DFT results

Crystal  Case  Theory  Remark  Result
SiH3 adsorbed on Ru(0001)  -  RPBE//rev-vdW-DF2  the same calculation in rev-vdW-DF2 missed its lab check  formation energy (against SiH4(g) and H2(g)) -1.96 eV
Al(acac) adsorbed on Mo(111)  acac: acetylacetonate  RPBE//rev-vdW-DF2  the same calculation in rev-vdW-DF2 missed its lab check  formation energy (against Al(s), CH4(g), H2O(g) and H2(g)) 3.57 eV